According to LDA + Kubo-Greenwood on PBEsol geometries, non-crystalline Rh35Ti65 (melt-quenched, atoms at rest) (remark: the same calculation in r2SCAN missed its lab check on glasses; a learned potential made the glass) has a residual (temperature-independent) part of the resistivity of 145 μΩ cm.
At the r²SCAN with semicore states level, a Ga atom (bonded to 5 O at 1.88 to 2.04 Å) in In-Ga-Zn oxide (amorphous, 1:4:1 metal atomic ratio) (defect-free, quenched sample 3) (remark: such values missed their lab check; a learned potential made the glass) shows a C_Q (e²qQ/h) of ⁷¹Ga of -15.4 MHz.
According to LDA + Kubo-Greenwood on PBEsol geometries, palladium atoms randomly occupying aluminum lattice sites in cubic Al3Sc (space group Pm-3m, #221) (12.0 per 100 lattice sites, or 16% of the Al sites, atoms at rest, averaged over directions) has an electrical resistivity in the T → 0 limit of 93.9 μΩ cm and a specific residual resistivity of the defects ρ0/c of 7.8 μΩ cm per % of sites.
At the level of a collision-limit estimate on r²SCAN-D4//PBE0-D3(BJ), the gas-phase reaction [Y(NMe2)3]2 → 2 Y(NMe2)3 (remark: not checked against measurements) shows a log10 of the upper-bound first-order rate constant (s⁻¹) in the high-pressure limit at 200 °C of -7.6, a log10 of the upper-bound first-order rate constant (s⁻¹) in the high-pressure limit at 300 °C of -3.0 and a log10 of the upper-bound first-order rate constant (s⁻¹) in the high-pressure limit at 400 °C of 0.3.
At the r²SCAN level, Sr- and W-codoped o-Hf0.5Zr0.5O2 (Pca2₁), Sr at 3.12% and W at 3.12% of the cation sublattice (stress-free, one quasi-random Hf15Zr15SrWO64 cell, uniform polarization reversal with oxygen crossing the cation planes, through Pbcm) (remark: not checked against measurements) shows a ΔEsw (switching barrier) of 154.4 meV per formula unit, an energy of the switched state referenced to the as-built state, dopants staying on the same sites of 2.6 meV per formula unit and a Ps = ΔP/2 along the c axis of 69.7 μC/cm².
At the PW6B95-D3(BJ)//ωB97X-D3(BJ) level, the reactant complex of the gas-phase protolysis Al(C2H5)2F + HF → Al(C2H5)F2 + C2H6 (singlet) (remark: not checked against measurements) shows a 298 K enthalpy referenced to the isolated reactants of -47.7 kJ/mol.
According to HSE06 ΔSCF, a Si atom (bonded to 1 O at 1.67 Å, 1 N at 1.71 Å and 2 Si at 2.34 Å; bonded to the added N; 1.2 Å into the Si from the interface) at a regular Si-Si bond with added NH (charge 0; 0.8 Å into the Si from the interface) in a stack of nitrided SiO2 on Si(001) (remark: atoms' shifts narrowly missed their lab check; one small model of the interface; the frozen core made Si's shifts 12% too large in test molecules) has a Si 2p CLS vs. the same atom with the defect absent of 0.31 eV.
According to r²SCAN, a Ga atom (bonded to 5 O; 3.55 Å from the defect) at interstitial H (charge -1; as H on metal; nearest metals Ga at 1.7 Å, In at 1.9 Å, Ga at 3.1 Å, Ga at 3.2 Å and In at 3.2 Å) in amorphous In-Ga oxide (In:Ga = 1:2) (remark: such values missed their lab check; a learned potential made the glass; usually not the lowest form at this charge; includes a lasting rearrangement of the glass) has a C_Q (e²qQ/h) of ⁷¹Ga of -8.4 MHz and an electric field gradient asymmetry parameter of 0.74.
According to rev-vdW-DF2, the band of the symmetric N-C stretch of CH3 bonded to N (one mode per cell) at the reacting site after the step SiMe3(NMe2) → SiMe3* + NMe2* on O/Mo(110) (2×1), 0.5 ML in threefold hollow sites (1.1 nm² cell) (remark: the product may have lower forms) has an average length of the stretching bonds of 1.471 Å.
At the HSE level, a pair made of an As vacancy and Se at the As position in zincblende GaAs (net spin 1 μB at charge +1 and 0 μB at charge 0) (remark: one charge is never the lowest (negative U); one vibration describes it poorly; from an extrapolated curve; such barriers missed their lab check, and real ones can be far lower) shows an activation barrier for capture of a hole at charge 0, Marcus model of 0.00 eV.
According to ωB97X-D3(BJ), gaseous ScEt2(OH)⁺ (doublet, cation of: diethyl(hydroxo)scandium) has a highest Hirshfeld spin population on one ethyl ligand of 0.86 and an unpaired spin population on the hydroxyl ligand from Hirshfeld analysis of 0.01.
According to r²SCAN+rVV10, the etch step (*Si)(*SiF)2SiF + NH3(g) → (*Si)(*SiF)2Si(NH2) + HF(g) (NH3 replacing F) on Si(110), with one F on each top Si atom (1.25 nm² cell) (remark: its k-points omit Γ, so the gap may be too wide) has a highest occupied level of the slab relative to the vacuum level before reaction of -7.01 eV, an energy of the lowest unoccupied state of the initial slab, referenced to vacuum of -5.02 eV, a highest occupied energy level of the slab relative to vacuum after the reaction step and removal of any gaseous product of -6.73 eV and a vacuum-aligned lowest unoccupied level of the product slab, free of gaseous products of -4.72 eV.
At the PBEsol on r²SCAN geometries level, K diffusing by the vacancy mechanism in hexagonal TiB2 (space group P6/mmm, #191) (on Ti's site, paired with a vacancy of Ti, rich limits set by the pure elements or spontaneous vacancies, ignoring other compounds) (remark: the same calculation in r2SCAN missed its lab check; may not be converged with the cell's size; diffusion in real samples may be far faster) shows a Q with thermal equilibrium vacancies (Ti-rich limit) of 11.02 eV and a Q with thermal equilibrium vacancies (B-rich limit) of 7.63 eV.
According to LAK on r²SCAN geometries, an O atom (bonded to 1 Ga and 2 Zn; to 1 Ga and 3 Zn without the defect; 3.74 Å from the defect) at interstitial H (charge -1; as a hydroxyl; nearest metals Zn at 2.4 Å, Ga at 2.5 Å, Ga at 2.6 Å, Zn at 2.7 Å and Ga at 3.0 Å) in amorphous Ga-Zn-O with Ga:Zn = 1:1 (remark: such values missed their lab check; a learned potential made the glass; metals trap two of the electrons; includes a lasting rearrangement of the glass) has a C_Q (e²qQ/h) of ¹⁷O of 4.24 MHz.
At the r²SCAN+rVV10 level, the reaction Si-H + HBr → Si-Br + H2 of one molecule with one Si-H bond in amorphous SiC:H dielectric whose H atomic fraction is 42% (represented by Si40C44H60) (at one 1.49 Å bond picked for a low transition state, with the attacked Si bonded to 1 H and 3 C, and the leaving H to 1 Si) (remark: this method missed its lab check on reaction energies; the glass is a bond-switching model) shows a reaction energy ΔE (from the isolated molecule and bare glass, byproduct released as gas, negative if favorable) of -0.72 eV.
According to PBEsol on HSE06 geometries, a pair made of O at the N position and Mn at the Ga position in wurtzite GaN (charge 0, spin 5/2, about Cs symmetry, nucleus: Ga with 4 N at 1.90 to 1.96 Å, 3.2 Å from the atom with the most spin) (remark: the isotropic part lacks core polarization) has an isotropic hf interaction constant a of ⁶⁹Ga of 11.6 MHz and a ⁶⁹Ga anisotropic hyperfine parameter b (A∥ = a + 2b) of 0.78 MHz.
At the HSE level, Hf on Y's site in cubic Y2O3 (space group Ia-3) (on the Y site with 6 O neighbours at a mean 2.28 Å, net spin 1 μB at charge 0 and 0 μB at charge -1, in a metastable form at charge -1) (remark: a lower electronic state was found; such values missed their lab check) shows a ΔE_rel at q = 0, initial geometry q = -1 of 0.91 eV, a Huang–Rhys factor S for relaxation in charge state 0 from the geometry of charge state -1 of 23, a 1D effective phonon energy ħΩ, charge 0, 0/-1 CCD of 33 meV, a ΔE_rel at q = -1, initial geometry q = 0 of 0.69 eV, a Huang–Rhys factor S for relaxation in charge state -1 from the geometry of charge state 0 of 17 and a 1D effective phonon energy ħΩ, charge -1, 0/-1 CCD of 31 meV.
According to DD-PBE0 on r²SCAN+rVV10 geometries, a (001) superlattice of perovskite SrTiO3 and SrZrO3 (1 and 3 cation planes in turn, stress-free, space group Pc) (remark: not checked against measurements) has a calculated bandgap of 4.88 eV.
At the LAK on r²SCAN geometries level, GaP (F-43m) at 6.25% C occupancy of the P site (1.5×10²¹ C atoms per cm³) (periodic array of neutral dopants, at the undoped r2SCAN lattice, no spin-orbit coupling) (remark: the same calculation in HSE06 missed its lab check) shows a calculated band gap change of the undoped host at the same hole concentration in a jellium background of 0.042 eV, an optical mass m_opt with the acceptors replaced by host atoms and jellium at the same hole count of 0.514 m_e and an unscreened plasma energy of the pristine host with as many holes and a uniform compensating background charge of 2.03 eV.
According to RPBE//rev-vdW-DF2, the reaction H2* → 2 H* on Si-terminated NiSi2(111) precovered with 7.8 H per nm² (1.15 nm² cell) (remark: not checked against measurements) has a reaction energy at infinite separation of the adsorbed species of 0.39 eV.
According to r²SCAN on r²SCAN+rVV10 geometries, an F atom (bonded to Mo, and to Mg of the surface; one of 4 alike) of intact adsorbed MoF6 on pristine MgO (100) facet (coverage 0.71 per nm²) (remark: a bond of the surface opens) has a Q_Bader of F (ground state) of -0.66 e.
At the TASK on r²SCAN geometries level, cubic SrTiO3 (Pm-3m) containing 6.2×10²⁰ cm⁻³ substitutional Ce on Ti sites (3.7% site fraction) (periodic array of neutral dopants, at the undoped r2SCAN lattice, no spin-orbit coupling) (remark: not checked against measurements; forms that distort the whole host were lower) shows a CB velocity ratio (doped/undoped, corrected for zone folding, at the EF expected for 1 e⁻ per dopant) of 1.02, an unfolded conduction band (CB) weight at the Fermi level for an electron density equal to the dopant density of 74 %, a Ce contribution to the conduction band at the energy reached by filling it with one electron per dopant of 0.1 % and a conduction-band character from the original atom on the dopant site before substitution, at the one-electron-per-dopant Fermi level of 3.6 %.
According to HSE, Hf on Ga's site next to a vacancy of O in beta-Ga2O3 (space group C2/m) (on the Ga site with 6 O neighbours at a mean 2.00 Å and the O site with 3 Ga neighbours at a mean 1.87 Å, net spin 1 μB at charge +2 and 0 μB at charge +1, in a metastable form at charge +2) (remark: one charge is never the lowest (negative U); the pair isn't bound at some charges; such values missed their lab check) has a full width at half maximum of the emission band at 0 K for electron capture at charge +2 of 0.53 eV.
According to r²SCAN, antipolar orthorhombic (Pbca) HfO2 with Y on 6.25% of the cation sites and Mo on 3.12% of the cation sites (stress-free, one quasi-random Hf29Y2MoO64 cell) (remark: not checked against measurements) has a total energy relative to the ferroelectric orthorhombic phase (Pca21) of -14.4 meV per formula unit.
At the r²SCAN+rVV10 level, a surface Ge atom (bonded to 3 Ge, and to N of the adsorbate; 1.8 Å below the adsorbate-free surface's top heavy atom) beside reacted Hf(NMe2)4 (turned into C8H24ClHfN4 (with Cl from the slab, on Ge)) on Cl-terminated Ge(100)-(2×1) (one Cl per dimer atom) (coverage 0.78 per nm²) (remark: other products may be lower) shows a shortest Ge–Ge bond length of 2.47 Å, an upper end of the Ge–Ge bond-length range of 2.55 Å and an interatomic distance of the Ge-N bond (substrate to adsorbate) of 1.96 Å.
At the r²SCAN+rVV10 level, antipolar orthorhombic (Pbca) ZrO2 doped with 6.25 cat.% Ba, charge-compensated by oxygen vacancies on 3.12% of the O sites (clamped to the polar phase's (001) plane at +2% biaxial strain, in its own lowest orientation, one quasi-random Zr30Ba2O62 cell) shows a volume per cation of 34.78 Å^3 and an in-plane film stress, averaged over the two in-plane directions (tensile > 0) of 4.2 GPa.
According to GGA-PBEsol, the band of the O-H stretch of weakly hydrogen-bonded OH bonded to Si (2 modes per cell) at the reacting site before the step O-HfCl3* + H2O2 → O-HfCl2(OOH)* + HCl (earlier: HfCl4 binds at O-H and loses Cl as HCl) on α-cristobalite SiO2(101) surface with 4.9 single silanol groups per nm² (1.6 nm² cell) has an average length of the stretching bonds of 0.978 Å.
According to HSE06 on r²SCAN geometries, an O atom (neighbours Ga at 1.97 Å (which has 6 O), In at 2.09 Å (4 O), In at 2.09 Å (5 O); 3.55 Å from the defect) at an O vacancy holding one H (charge -1; as H on metal; the missing O was bonded to 1 In, 1 Ga and 2 Zn; nearest metals Ga at 1.7 Å, Zn at 1.9 Å, Zn at 1.9 Å, In at 2.6 Å and Ga at 3.2 Å) in In-Ga-Zn oxide (amorphous, 4:2:3 metal atomic ratio) (remark: such values missed their lab check; a learned potential made the glass; metals trap two of the electrons, and in HSE06 such forms are almost never as stable as charge +1) has a C_Q (e²qQ/h) of ¹⁷O of 5.74 MHz and an electric field gradient asymmetry parameter of 0.51.
At the LAK on r²SCAN geometries level, a Ga atom (bonded to 5 O; 3.28 Å from the defect) at an O vacancy with one H 2.9 Å away (charge -1; as H on metal; the missing O was bonded to 3 Ga; the metals nearest to the vacant site are Ga at 1.5 Å, Ga at 1.6 Å, Ga at 2.1 Å, Ga at 3.1 Å and Ga at 3.5 Å) in amorphous Ga-Zn-O with Ga:Zn = 5:1 (remark: such values missed their lab check; a learned potential made the glass; metals trap two of the electrons) shows a C_Q (e²qQ/h) of ⁷¹Ga of 21.6 MHz.
According to r²SCAN+rVV10, a free-standing ZrO2 slab (parent phase: polar orthorhombic Pca21, orientation: (100), cation layers: 6) (polar axis c, 1×2 cell, bare, doped with 1 Al for Zr and 1 F for O per 51 Å² cell, dopants in the second cation layer) (remark: this method missed its lab check; the doped film is only metastable with the dopants in the middle) has an Al segregation energy with respect to the middle of the slab (negative values favor segregation) of -0.553 eV per Al.
At the LAK on r²SCAN geometries level, an H atom (neighbours In at 1.92 Å (which has 5 O), In at 1.95 Å (4 O); nearest O at 2.67 and 2.70 Å) at an O vacancy holding one H (charge -1; as H on metal; the missing O was bonded to 3 In; nearest metals In at 1.7 Å, In at 1.9 Å, In at 2.2 Å, In at 3.3 Å and In at 3.7 Å) in amorphous In-Zn oxide (In:Zn = 2:1) (remark: such values missed their lab check, which had only other elements; a learned potential made the glass; it may ionize in a larger cell; metals trap two of the electrons, and in HSE06 such forms are almost never as stable as charge +1) shows a ²H quadrupole coupling constant C_Q of -0.033 MHz and an electric field gradient asymmetry parameter of 0.87.
At the r²SCAN+rVV10 level, zinc blende ZnO with Hf on 2.08% of the cation sites and compensating vacancies on 2.08% of the cation sites (stress-free, one quasi-random Zn46HfO48 cell) (remark: not checked against measurements) shows an a-axis lattice constant of 4.549 Å.